Formula, Symmetry, Functional, Remark, Formation energy from the elements [eV atom⁻¹]
MgIr2O6, #136, HSE06 hybrid DFT, doubtful: it includes the strain energy of another functional's geometry, -1.09
Ba2Al, P-62m, MACE-MPA-0 (machine-learned potential), -, -0.03
Cs2ZnCl5, P4/mmm, TM, doubtful: it includes the strain energy of another functional's geometry, -1.49
ordered Cs0.25K0.75NaSe0.5Te0.5, #107, PET-OMat-S (machine-learned potential), -, -1.05
Rb2KAg3C6, #12, TM, -, 0.44
irarsite (IrAsS), #198, DFT-LDA, doubtful: it includes the strain energy of another functional's geometry, -0.72
ordered Ga0.625Al0.375As0.5Sb0.5, #8, optPBE-vdW, doubtful: it includes the strain energy of another functional's geometry, -0.26
ScTiCo4Ga6, #38, r2SCAN meta-GGA, -, -0.29